mercury zinc telluride Hg3ZnTe4 (Amm2), pressurized to 1 GPa by MACE-MPA-0+D3(BJ) (machine-learned potential) (remark: without LO-TO splitting) → highest zone-center phonon 167 cm⁻¹
scandium vanadium silicide ScVSi (P4/nmm) by r²SCAN → density of states within about 0.4 eV of the Fermi level 0.627 states/eV per atom, spin polarisation near the Fermi level 9.11 %, highest zone-centre vibration of the computed cell 377.4 cm⁻¹, largest spin moment on one atom 0.262 μB
LuScTe2BrCl (Pmm2), +1.5% biaxial strain parallel to (001) by HSE06+D3 → computed smallest direct gap 1.887 eV, energy relative to the unstrained cell 4.333 meV/atom, mean in-plane stress, positive in tension 1.347 GPa
cobalt zirconium germanide Co2ZrGe2 (I4/mmm), -1.6% biaxial strain parallel to (110) by PBEsol → lowest optical phonon at the zone centre (negative if imaginary) 148.0 cm⁻¹
RuPt2 intermetallic (Cmcm) by PBEsol → phonon-limited resistivity at 300 K 25 μΩ cm
PtAu intermetallic (P4/nmm), m/n superlattice, m = 4, n = 4 by HSE06 → computed band gap 0.0 eV; vs expt.: Au0.5Pt0.5 (alloy): band gap 0 eV (metallic, no gap)
Ca2MgPAs (Cmc21), +2.4% biaxial strain in the (010) plane, other dimensions held by PBEsol (remark: without LO-TO splitting) → highest zone-center phonon 327 cm⁻¹
Na2LaScSeS3 (Pm), lattice parameters set to Na2YScSeS3 values by r²SCAN → static dielectric constant 15
hafnium zirconium molybdenum nitride Hf2ZrMoN4 (Pmmm) by r²SCAN+D3(BJ) → formation energy -1.6 eV per atom
niobium nickel silicide NbNi2Si2 (I4/mmm) by LDA (VWN) → density of states within about 0.2 eV of the Fermi level 0.588 states/eV per atom
Hf5CN4 (I4/m), pressurized to 6 GPa by PBEsol (remark: without LO-TO splitting) → highest zone-center phonon 634 cm⁻¹
NiPtCu8 intermetallic (P4/m), +1.6% biaxial strain parallel to (001) by r²SCAN → strain normal to the (001) plane -2.419 %